Simulation summary

* HfNb3CN3 in P3m1: DFT-HSE06 calculated band gap 0.00 eV
* ilmenite-type nickel titanate, uniaxial strain ε = +1.5% along [1-100]: DFT-PBEsol (remark: not the ground state) calculated band gap 0.79 eV
* Pd4InGaAl4 in C2/m, uniaxial strain ε = -3% along [001]: HISS calculated band gap 0.00 eV
* BaSrGa in F-43m: rev-vdW-DF2 calculated band gap 0.00 eV